[r2SCAN meta-GGA] ZrHf4C4N in C2/m, No. 12: bulk modulus B_0 = 250 GPa
[r2SCAN+rVV10] MgY2O2Se2 in R-3m, No. 166: bulk modulus B_0 = 101 GPa
[r2SCAN+D4] Ta2S in P4/nmm, No. 129: bulk modulus B_0 = 93 GPa
[r2SCAN meta-GGA] Ta4In3BaO12 in R-3m, No. 166: bulk modulus B_0 = 149 GPa